Compound  Symmetry  Case  Method  Result
BeAg2SiS4  C2  C2 site ordering  ωB97X  calculated energy gap 7.32 eV
TiRh6Ga  P4/mmm  -  PET-OMat-S (machine-learned potential)  lowest zone-centre optic mode frequency (negative when imaginary) 86.63 1/cm
BaAu2HfSe4  I222  -  r2SCAN  V/N 29.2 A^3/atom
Pd2NiSn4  R-3m  -  PBEsol  lowest zone-centre optic mode frequency (negative when imaginary) 67.37 1/cm
RuTi2O6  P312  -1.5% biaxial strain in the (0001) plane  mBEEF  total magnetic moment per atom 0.22 μB per atom
CN  F-43m  -  RPA@r²SCAN  formation energy from the elements 2.55 eV per atom
Te2Se  P6_3mc  -1.5% axial strain in the [0001] direction  r²SCAN+rVV10  V/N 30.2 A^3/atom
ScTi2Cr3  P4/mmm  biaxially strained by +3.6% in the (001) plane, cell otherwise fixed  SevenNet-l3i5 (machine-learned potential)  strain energy 34.86 meV/atom; ⟨σ_∥⟩ (tension positive) 9.314 GPa